First-principles data

With LDA on r2SCAN+rVV10 geometries, we obtain for a wurtzite AlN(0001) film sandwiched between O-terminated RuO₂(100) electrodes under short-circuit conditions (8 cation layers, rutile RuO₂ strained to match the film, single-domain state) (remark: not checked against measurements; an electrode reconstructed; an interface reacted) an out-of-plane internal field E_int in the film (positive if parallel to the polarization) of -7.6 MV/cm.

With r2SCAN+rVV10, we obtain for a shorted capacitor of wurtzite AlN (0001) between Ir(111) electrodes (8 cation planes thick, fcc Ir strained to fit the film, abrupt single-domain model) (remark: not checked against measurements) an out-of-plane internal field E_int in the film (positive if parallel to the polarization) of 1.1 MV/cm.

Calculations on a shorted MIM capacitor with a wurtzite Al₀.₆₇Sc₀.₃₃N(0001) dielectric and Mo(110) electrodes (8 cation planes thick, ordered alloy with zigzag chains of the rarer cation, bcc Mo strained to fit the film, abrupt single-domain model, with 2/3 N added for each outermost cation at its top interface, polarized toward the top interface) with TASK on r2SCAN+rVV10 geometries (remark: not checked against measurements) yield an out-of-plane internal field E_int in the film (positive if parallel to the polarization) of 3.6 MV/cm.

Calculations on a shorted capacitor of wurtzite GaN (0001) between N-ended TiN(111) electrodes (8 cation planes thick, rock-salt TiN strained to fit the film, abrupt single-domain model) with r2SCAN+rVV10 (remark: not checked against measurements; the electrode is strained by up to 6.6%; an electrode reconstructed; sensitive to the k-mesh) yield an out-of-plane internal field E_int in the film (positive if parallel to the polarization) of -0.6 MV/cm.

With TASK on r2SCAN+rVV10 geometries, we obtain for a shorted BaTiO₃ FeCAP (P4mm phase, (001) orientation) with SrO-terminated SrRuO₃(001) on both sides (single-domain TiO₂-terminated slab, 17 cation layers thick, cubic perovskite SrRuO₃ constrained to the slab's in-plane lattice, abrupt contacts) (remark: not checked against measurements) an out-of-plane internal field E_int in the film (positive if parallel to the polarization) of -2.5 MV/cm.

With RPBE on r2SCAN+rVV10 geometries, we obtain for a shorted MIM capacitor with a wurtzite Al₀.₆₇Sc₀.₃₃N(0001) dielectric and Pt(111) electrodes (8 cation planes thick, ordered alloy with zigzag chains of the rarer cation, fcc Pt strained to fit the film, abrupt single-domain model, with Al in place of all the outermost cations at its top interface, polarized toward the top interface) (remark: not checked against measurements) an out-of-plane internal field E_int in the film (positive if parallel to the polarization) of 0.9 MV/cm.

Calculations on a ferroelectric Pca2_1 ZrO₂(001) film sandwiched between Re(0001) electrodes under short-circuit conditions (8-cation-layer monodomain film, sharp interfaces, hcp Re electrodes strained to the film lattice, P referenced to cubic fluorite) with RPBE on r2SCAN+rVV10 geometries (remark: not checked against measurements; the electrode is strained by up to 6.0%) yield an out-of-plane internal field E_int in the film (positive if parallel to the polarization) of 3.1 MV/cm.

Calculations on a ferroelectric Pca2_1 Hf₀.₅Zr₀.₅O₂(001) film sandwiched between Mo(110) electrodes under short-circuit conditions (8 cation layers thick, ordered alloy, bcc Mo strained to match the film, abrupt single-domain model, polarization referenced to cubic fluorite, top interface with all outermost cations replaced by Al and 1/2 O removed per outermost cation, polarization pointing toward that interface) with RPBE on r2SCAN+rVV10 geometries (remark: not checked against measurements) yield an out-of-plane internal field E_int in the film (positive if parallel to the polarization) of -3.0 MV/cm.